At the DFT (PBEsol) level, an ordered substitutional alloy with Ag occupying 1/16 of the Mo sites in molybdenum (No. 229) (Mo₁₅Ag cell in Pm-3m, no net charge, uniaxial-stress tension in [100], other stress components zero) (remark: not checked against measurements; earlier instabilities weren't tested) shows an ideal tensile strength (first maximum of the true stress) of 21.9 GPa, a critical engineering strain εc at peak tensile stress of 11.2 % and an ideal tensile strength change (σ_alloy − σ_host)/σ_host of -27.4 %.